DFT results

Task: estimate the r2SCAN result for tetragonal Mn3Cr2V in P4/mmm, no. 123 ([001]–[110] shear strain: +3.38%).
Answer: mean NN distance 2.393 Å, minimum first-shell coordination distance d_min of Mn 2.386 Å and distance from manganese to the furthest atom in its first coordination sphere 2.496 Å

Q: What does PET-OMAD-S (machine-learned potential) give for rhombohedral Ba4N2HCl in R-3m, no. 166?
A: The formation energy is -1.0 eV per atom.